{"formula": "amorphous Ga-Zn oxide (Ga:Zn = 5:1)", "case": "Ga atom (bonded to 4 O at 1.80 to 1.89 Å), defect-free, quenched sample 3", "xc": "r2SCAN meta-GGA", "remark": "such values missed their lab check; a learned potential made the glass", "⁷¹Ga quadrupole coupling C_Q (eQV_zz/h) [MHz]": -11.0, "asymmetry parameter η of the electric field gradient tensor": 0.21}
{"formula": "Ru diffusion along the coincidence interface of Cu(111) with Ti-terminated TiN(111)", "case": "matched at 4:3 surface cells, rotated by 30°, TiN strained by -2.4% and -2.4%", "xc": "DFT (PBEsol)", "remark": "the same calculation in r2SCAN missed its lab check; an idealized interface", "activation enthalpy of diffusion in the [-101] direction, including any defect formation enthalpy [eV]": 1.88, "activation enthalpy of diffusion in the [1-21] direction, including any defect formation enthalpy [eV]": 1.88}
{"formula": "Mo3Al", "sg": "Pm-3n", "case": "Co_Mo center", "xc": "optB86b-vdW on r2SCAN geometries", "remark": "not checked against measurements", "solution energy of Co relative to bulk Co and bulk Mo [eV]": 1.01}
{"formula": "added Pd atom in a-HfO2", "case": "charge -1, Fermi level at the gap centre, ⟨lowest-energy site⟩ averaged over the simulation cells", "xc": "DD-PBE0 on r2SCAN geometries", "remark": "not checked against measurements; a learned potential made the glass; an electronic state is unsure; the glass settled further in some cells", "incorporation energy relative to an isolated Pd atom [eV]": 0.28}